{"compound": "KCaZrTaO6", "space_group": "F-43m", "method": "RPBE", "theoretical smallest direct gap [eV]": 2.829}
{"compound": "ordered Cd0.5Zn0.5O", "space_group": "P3m1", "method": "MACE-MPA-0 (machine-learned potential)", "energy of formation [eV/atom]": -1.32}